Calculated properties

With DFT-HSE06, we obtain for the gallium–vacancy pair (V_{Si}–Ga_{Si}) in diamond cubic Si (Fd-3m, no. 227) (charge 0, spin 1/2, about Cs symmetry, nucleus: Si with 3 Si at 2.37 to 2.44 Å, 3.73 Å from the atom with the most spin, mean of 2 alike) a net spin within the atom's Voronoi cell of 0.046 electrons, a local s-channel spin population (PAW-sphere projection) of 0.006 electrons, an integrated p spin density inside the atomic PAW sphere of 0.011 electrons and an atomic d spin population ρ_d (PAW sphere) of 0.002 electrons.

Calculations on the oxygen vacancy (V_{O}) in monoclinic HfO₂ (charge +1, spin 1/2, on the O site with 3 Hf at a mean 2.08 Å, about C1 symmetry, nucleus: Hf with 6 O at 2.03 to 2.22 Å, with the most spin) with r2SCAN on HSE06 geometries yield a net spin within the atom's Voronoi cell of 0.256 electrons.